Sr9Sn3O2 in #164, point defect Sb(Sn) (site 2 of 2), 1 in 6 by HSE (remark: doubtful: it includes the strain energy of another functional's geometry) => substitution energy E_sub -0.31 eV
LaGaBi2 in #191, point defect Ge(Bi) (next to 4 Bi and 4 La), 1 in 24 by PET-MAD-S 1.6 (machine-learned potential) => substitution energy E_sub 0.63 eV
HgSnBi2 in Fm-3m, Ga substituting for Sn, 1 in 8 by r²SCAN (remark: doubtful) => substitution energy E_sub -0.30 eV
Ba4BiSe2 in #141, point defect Y(Ba), 1 in 16 by GGA-PBEsol => substitution energy E_sub 1.01 eV
TiHf2TaSe8 in #12, point defect P(Se) (next to 1 Hf and 2 Ta), 1 in 24 by LDA (remark: doubtful: it includes the strain energy of another functional's geometry) => substitution energy E_sub 0.93 eV
Na2MnP2O7 (sodium manganese pyrophosphate) in #2, point defect Mg(Na) (5-fold site), 1 in 8 by r²SCAN+rVV10 (remark: doubtful: it includes the strain energy of another functional's geometry) => substitution energy E_sub 1.31 eV
SiSn in F-43m, Sb substituting for Sn, 1 in 16 by SevenNet-0+D3(BJ) (machine-learned potential) => substitution energy E_sub 0.20 eV
Ba2TaRuO6 in Fm-3m, Nb substituting for Ta, 1 in 4 by GGA-PBEsol => substitution energy E_sub 0.45 eV
Au4Cu3Zn in #12, point defect Pd(Cu) (next to 8 Au and 4 Zn), 1 in 12 by GGA-PBEsol => substitution energy E_sub -0.37 eV
ordered Hf0.5Ti0.5Te2 in #10, point defect Lu(Hf), 1 in 4 by optB88-vdW => substitution energy E_sub -0.58 eV
Tl4PbTe3 in #140, point defect Cl(Te) (8-fold site), 1 in 12 by r²SCAN (remark: doubtful) => substitution energy E_sub -0.60 eV
Zr3MoRh2 in P-3m1, Au substituting for Rh (site 1 of 3), 1 in 12 by vdW-DF-cx (remark: doubtful: it includes the strain energy of another functional's geometry) => substitution energy E_sub 0.80 eV
MgCd5Te6 in #115, point defect Sb(Te) (site 1 of 3), 1 in 12 by optB88-vdW (remark: doubtful: it includes the strain energy of another functional's geometry) => substitution energy E_sub 1.49 eV
ordered In0.25Ga0.75 in #99, point defect Cd(In), 1 in 8 by HSE => substitution energy E_sub 0.05 eV
ZrW4O12 in #139, point defect Ta(W), 1 in 8 by PET-MAD-S 1.6 (machine-learned potential) => substitution energy E_sub -2.81 eV
Ta5V5Ge6 in Amm2, Ga substituting for Ge (site 2 of 4), 1 in 12 by r²SCAN => substitution energy E_sub 0.18 eV
Ru2NiAg in Cmmm, Ir substituting for Ru, 1 in 18 by HSE (remark: doubtful: the cells may differ in a second way, such as a distortion that only some of them made, so their differences needn't come from the stated change) => substitution energy E_sub -0.39 eV
CuIn in #194, point defect Ge(In), 1 in 12 by GGA-PBEsol (remark: doubtful) => substitution energy E_sub 0.14 eV
Mg14ZrAl in #38, point defect Au(Mg) (site 5 of 7), 1 in 28 by HSE => substitution energy E_sub -1.18 eV
Ir5Sn7 in I4mm, Pt substituting for Ir (9-fold site), 1 in 15 by SevenNet-0 (machine-learned potential) => substitution energy E_sub -0.50 eV
K4MnCl6 (potassium hexachloromanganate(II)) in #229, point defect Br(Cl), 1 in 18 by HSE => substitution energy E_sub 0.35 eV
ordered InAs0.5Sb0.5 in #129, point defect N(As), 1 in 8 by PET-MAD-S 1.6 (machine-learned potential) => substitution energy E_sub 2.07 eV
W2C (ditungsten carbide) in #60, point defect Cr(W), 1 in 16 by r²SCAN => substitution energy E_sub 0.25 eV
CoPdNi2 in #187, point defect Fe(Pd), 1 in 9 by r²SCAN+rVV10 (remark: doubtful: it includes the strain energy of another functional's geometry) => substitution energy E_sub -0.63 eV